DFT results

tetragonal TaTe4 [P4/mcc, #124]
functional: DFT (PBEsol)
bulk modulus: 39 GPa

cubic HfRu2Ge [Fm-3m, #225]
functional: DFT (PBEsol)
bulk modulus: 238 GPa

monoclinic Ba2AlGeP [P21/m, #11]
functional: DFT (PBEsol)
bulk modulus: 36 GPa

tetragonal AlLa2Y [I-4m2, #119]
functional: PET-MAD-S 1.6 (machine-learned potential)
remark: doubtful: the cell is unstable against strain in DFT
bulk modulus: 45 GPa

orthorhombic ZrZnInAl [Pmmm, #47]
functional: PET-MAD-S 1.6 (machine-learned potential)
bulk modulus: 89 GPa

tetragonal ordered PdAl0.5Ga0.5 [P4/mmm, #123]
functional: DFT (PBEsol)
bulk modulus: 168 GPa

monoclinic Sr2La2O2Te3 [C2/m, #12]
functional: HSE06 hybrid DFT
bulk modulus: 37 GPa

Ga4PAsSb2 [Pmm2]
functional: DFT (PBEsol)
bulk modulus: 61 GPa

trigonal MgGeN2 [P3m1, #156]
functional: PET-OMAD-S (machine-learned potential)
bulk modulus: 136 GPa

SrAg2S2 [I41/amd]
functional: DFT (PBEsol)
bulk modulus: 44 GPa

rhombohedral Sr2MgAu [R3m, #160]
functional: DFT (PBEsol)
bulk modulus: 21 GPa

Au2AgCu [P4/mmm]
functional: DFT (PBEsol)
bulk modulus: 157 GPa

tetragonal Zr5Hg [P4/mmm, #123]
functional: MACE-MPA-0 (machine-learned potential)
bulk modulus: 92 GPa

trigonal NbSi3C4 [P3m1, #156]
functional: MACE-MPA-0 (machine-learned potential)
bulk modulus: 171 GPa

Ga5NAs4 [I-4]
functional: MACE-MPA-0 (machine-learned potential)
bulk modulus: 65 GPa

tetragonal Pd2PtAl3 [P4/mmm, #123]
functional: PET-OMat-S (machine-learned potential)
bulk modulus: 158 GPa

tetragonal LaCuAl2Ga [I4mm, #107]
functional: DFT (PBEsol)
bulk modulus: 90 GPa

cubic Ba2AgAs [Fm-3m, #225]
functional: PET-MAD-S 1.6 (machine-learned potential)
bulk modulus: 35 GPa

La2ScCu [P4mm]
functional: HSE06 hybrid DFT
bulk modulus: 39 GPa

tetragonal ordered Cd0.8Hg0.2S [I-4m2, #119]
functional: DFT (PBEsol)
bulk modulus: 61 GPa

WMoGeSi3 [Cm]
functional: DFT (PBEsol)
bulk modulus: 215 GPa

hexagonal AuCu6Ge [P-6m2, #187]
functional: DFT (PBEsol)
bulk modulus: 159 GPa

rhombohedral HfNb2Si2C5 [R3m, #160]
functional: PET-OMat-S (machine-learned potential)
bulk modulus: 177 GPa

tetragonal Na2ZnGeTe4 [I-4, #82]
functional: PET-OMat-S (machine-learned potential)
bulk modulus: 20 GPa